First-principles data

| Formula | Symmetry | System | Functional | Result |
|---|---|---|---|---|
| Bi2O6S | C2/c, no. 15 | Cu interstitial defect (Cu_i) | the study of a defect (r2SCAN, against HSE06's band edges) | defect formation energy (DFE) with E_F at the center of the band gap, under defect-favoring growth conditions 2.07 eV; interstitial formation energy at mid-gap (elemental reference) 2.07 eV |
| BiSb7Te12 | C2/m | interstitial N | the study of a defect (r2SCAN+rVV10, against HSE06's band edges) | defect formation energy (DFE) with E_F at the center of the band gap, under defect-favoring growth conditions 2.96 eV; interstitial formation energy at mid-gap (elemental reference) 1.93 eV |
| ordered In0.875Al0.125Sb | F-43m, no. 216 | Fe atom occupying an Al lattice site (FeAl) | the study of a defect (r2SCAN+rVV10, against HSE06's band edges) | defect formation energy (DFE) with E_F at the center of the band gap, under defect-favoring growth conditions 1.31 eV; defect formation energy E_f (most stable site, E_F at mid-gap, growth conditions favoring the defect) 1.31 eV |
| BaBi2O6 | P-31m, no. 162 | O interstitial (O_i) | the study of a defect (r2SCAN, against HSE06's band edges) | defect formation energy (DFE) with E_F at the center of the band gap, under defect-favoring growth conditions 0.97 eV; interstitial formation energy at mid-gap (elemental reference) 0.82 eV |
| Sr4Bi2O | I4mm | interstitial Cd | the study of a defect (r2SCAN+rVV10, against HSE06's band edges) | defect formation energy (DFE) with E_F at the center of the band gap, under defect-favoring growth conditions 1.14 eV; interstitial formation energy at mid-gap (elemental reference) 1.11 eV |
| As4CdIn4Se | R3m, no. 160 | Al interstitial defect (Al_i) | the study of a defect (r2SCAN+rVV10, against HSE06's band edges) | defect formation energy (DFE) with E_F at the center of the band gap, under defect-favoring growth conditions 1.28 eV; interstitial formation energy at mid-gap (elemental reference) 0.78 eV |
| PrVO4 | P21/c | interstitial H | the study of a defect (r2SCAN+rVV10, against HSE06's band edges) | defect formation energy (DFE) with E_F at the center of the band gap, under defect-favoring growth conditions 0.24 eV |
| ordered Cd0.875Zn0.125Te | F-43m, no. 216 | Sb atom occupying a Te lattice site (SbTe) | the study of a defect (r2SCAN+rVV10, against HSE06's band edges) | defect formation energy (DFE) with E_F at the center of the band gap, under defect-favoring growth conditions 0.54 eV |
| BiNbO4 | P-1 | interstitial Zn | the study of a defect (r2SCAN, against HSE06's band edges) | defect formation energy (DFE) with E_F at the center of the band gap, under defect-favoring growth conditions 1.20 eV; interstitial formation energy at mid-gap (elemental reference) 0.25 eV |
| YCuW2O8 | P2/c | N on O's site | the study of a defect (r2SCAN, against HSE06's band edges, with one trapped carrier's self-interaction removed) | defect formation energy (DFE) with E_F at the center of the band gap, under defect-favoring growth conditions 2.46 eV |
| beta-MgMoO4 | C2/m | interstitial S | the study of a defect (r2SCAN, against HSE06's band edges) | defect formation energy (DFE) with E_F at the center of the band gap, under defect-favoring growth conditions 2.94 eV; interstitial formation energy at mid-gap (elemental reference) 2.70 eV |
| Cu2HgSSe3Sn | Cm, no. 8 | Al interstitial defect (Al_i) | the study of a defect (r2SCAN, against HSE06's band edges) | defect formation energy (DFE) with E_F at the center of the band gap, under defect-favoring growth conditions 2.37 eV; interstitial formation energy at mid-gap (elemental reference) -0.02 eV |
| Mg2N2Sr | P-3m1, no. 164 | O atom occupying a N lattice site (ON) | the study of a defect (r2SCAN, against HSE06's band edges) | defect formation energy (DFE) with E_F at the center of the band gap, under defect-favoring growth conditions 0.41 eV |
| NiAs-type MgTe | P6_3/mmc, no. 194 | In atom occupying a Mg lattice site (InMg) | the study of a defect (r2SCAN+rVV10, against HSE06's band edges, with one trapped carrier's self-interaction removed) | defect formation energy (DFE) with E_F at the center of the band gap, under defect-favoring growth conditions 0.49 eV |
| BaO3Zn2 | Immm, no. 71 | F interstitial defect (F_i) | the study of a defect (r2SCAN, against HSE06's band edges) | defect formation energy (DFE) with E_F at the center of the band gap, under defect-favoring growth conditions 2.43 eV; interstitial formation energy at mid-gap (elemental reference) -1.51 eV |
| GeSiO4 | P3121 | Bi on Ge's site | the study of a defect (r2SCAN, against HSE06's band edges) | defect formation energy (DFE) with E_F at the center of the band gap, under defect-favoring growth conditions 2.10 eV |